crystal & system & functional & remark & a$_{iso}$(⁷Li) [MHz] & anisotropic ⁷Li hyperfine constant b (A∥ = a + 2b) [MHz] & nuclear quadrupole coupling constant of lithium-7 [MHz] & Voronoi spin population of the atom [electrons] \\
\hline
gallium mononitride (GaN) & Li on the Ga site paired with a missing N atom, charge 0, spin 1/2, about Cs symmetry, nucleus: Li with 3 N at 1.95 to 1.96 Å, part of the defect, 3.51 Å from the atom with the most spin & r2SCAN on HSE06 geometries & this charge is never the stable one & -3.39 & 1.08 & -0.44 & 0.049 \\